We ran ωB97X-D3(BJ) on an intermediate of the gas-phase protolysis Co(EtCp)2 + HI → Co(EtCp)I + EtCpH (doublet, whose only reacting bonds are the old Co-C and the new H-C; EtCpH: 1-ethylcyclopentadiene) and found that its Co-C distance (bond that the reaction breaks) is 2.05 Å, its Co-C Mayer bond order (bond that the reaction breaks) is 2.03, its H-I distance (bond that the reaction breaks) is 2.56 Å, its H-I Mayer bond order (bond that the reaction breaks) is 0.18, its Co-I distance (bond that the reaction forms) is 4.26 Å and its Co-I Mayer bond order (bond that the reaction forms) is 0.04.

We ran ωB97X-D3(BJ) on the proton-transfer transition state of the gas-phase ligand exchange Co(CH2CHCH2)(CO)3 + HN(CH3)2 → Co(N(CH3)2)(CO)3 + CH3CHCH2 (singlet pathway) and found that its Co-C distance (breaking bond) is 2.25 Å, its Co-C Mayer bond order (breaking bond) is 0.69, its H-N distance (breaking bond) is 1.37 Å, its H-N Mayer bond order (breaking bond) is 0.30, its Co-N distance (forming bond) is 1.95 Å and its Co-N Mayer bond order (forming bond) is 0.65.